Calculated properties

Compound  Symmetry  Method  Result
Sc3Ni11Si4  #194  DFT-r2SCAN  ε_2^inter(0.5 eV) 124; ε_2^inter(0.75 eV) 70; ε_2^inter(1 eV) 51; ε_2^inter(1.25 eV) 36; ε_2^inter(1.5 eV) 28; ε_2^inter(2 eV) 21
Sc2HfPd3Ge3  #38  DFT-r2SCAN  ε_2^inter(3 eV) 14; ε_2^inter(5 eV) 9.7
Li8AuCd3  #8  DFT-r2SCAN  ε_2^inter(0.5 eV) 62; ε_2^inter(0.75 eV) 37; ε_2^inter(1 eV) 30; ε_2^inter(1.25 eV) 14; ε_2^inter(1.5 eV) 7.7; ε_2^inter(2 eV) 3.5
Sc3Zn4Ge2  #189  DFT-r2SCAN  ε_2^inter(3 eV) 18; ε_2^inter(5 eV) 9.8